Within HSE06 hybrid DFT, a Ga vacancy near the Al$_{2}$O$_{3}$/In$_{0.5}$Ga$_{0.5}$As(110) interface (5.0 Å into the In0.5Ga0.5As from interface 1, the upper (110) face of In0.5Ga0.5As against Al2O3, at a site bonded to 4 As) (remark: one site in one model; one charge is only metastable; the defect moves or rebonds away from this site; not converged with the cell's size; this method missed its lab check; includes rebonding) is found to have an ε$_{vert}$(0→-1) − E$_{VBM}$(In$_{0.5}$Ga$_{0.5}$As) of 1.11 eV, a reorganization energy in the final charge state, q = 0 → -1 of 0.46 eV, an ε$_{vert}$(-1→0) − E$_{VBM}$(In$_{0.5}$Ga$_{0.5}$As) of -0.18 eV, a reorganization energy in the final charge state, q = -1 → 0 of 0.83 eV and a ΔQ between the relaxed geometries of charge states 0 and -1 of 33.3 amu^½ Å.